Simulation summary

DD-r2SCAN predicts that a Va_O-Sn_Si pair in alpha-quartz SiO₂ (N↑ − N↓ equivalent to 0 μB at q = 0 and 1 μB at q = -1) (remark: such values missed their lab check) has a spectral width of the emission at T = 0 K (h⁺ capture, initial q = -1) of 0.60 eV.
r²SCAN predicts that a Ga atom (bonded to 4 O; 3.06 Å from the defect) at interstitial H (charge +1; as a hydroxyl; nearest metals Ga at 2.4 Å, Zn at 2.6 Å, Ga at 2.6 Å, Ga at 3.1 Å and Zn at 3.1 Å) in amorphous InGaZnO4 (remark: not checked against measurements; a learned potential made the glass; without the cell's charged background, about 0.2 eV higher per unit of positive charge; with the core hole its sign may differ) has an initial-state Ga 1s core-level shift (CLS) from the mean Ga binding energy in the defect-free film of 0.19 eV and a ΔEB(Ga 1s, initial state) with respect to the same site in the defect-free cell of 0.34 eV.